First-principles data

titanium tin sulfide TiSnS<sub>4</sub>, 2D sheet by HSE → CBM depth below vacuum 6.1 eV
Ge<sub>2</sub>PBr, 2D sheet, uniaxial strain ε<sub>xx</sub> = -1.2%, x ∥ shortest lattice vector by SCAN → CBM depth below vacuum 4.4 eV